Computed values

When H2O adsorbate on a bare m-HfO2(001) slab (undissociated, 0.95 molecules/nm²) is calculated with HSE06-D3//r2SCAN+rVV10 (remark: the surface is metastable, as it has a lower form; at best metastable, as a reacted form is lower in r2SCAN+rVV10), the adsorption energy (negative if bound) is -1.51 eV.
We ran RPA@PBEsol//r2SCAN+rVV10 on AlCl3 adsorbed on α-cristobalite SiO2(101) with 2.4 –OSi(CH3)3 and 2.4 –OH per nm² (undissociated, 0.61 molecules/nm²) (remark: not checked against measurements; distant slab atoms move, so it may depend on the cell's size; one of several forms of this termination; counts from the monomer, though the vapour can be largely dimers) and found that its adsorption energy (negative if bound) is -1.29 eV.